Calculated properties

| compound | case | method | remark | barrier for the same area of wall without the defect [eV] |
|---|---|---|---|---|
| proton bound to O at the head-to-tail 90° domain wall on (011) in polar orthorhombic (Pca21) Hf0.5Zr0.5O2 | a twin that exchanges b and c, by the operation (a,c,b), cations ordered in planes that alternate along a, charge +1, defect at (0.25, 0.75, 0.75) of the non-polar parent's cell, 3-fold O site, one defect per 75 Å² of wall, wall moving with oxygen staying in its cation tetrahedron | r2SCAN+rVV10 | not checked against measurements | 0.067 |
| O vacancy at the 180° domain boundary on the (010) plane in polar Pca2₁ HfO2 | with the tetragonal pattern reversed and the polar layers in register, which is locally Pbca, at -2% biaxial strain across the polar axis, charge +2, defect at (0.25, 0.75, 0.25) of the non-polar parent's cell, 3-fold O site, one defect per 52 Å² of wall, wall moving with oxygen crossing the cation plane | LDA on r2SCAN+rVV10 geometries | not checked against measurements | 0.775 |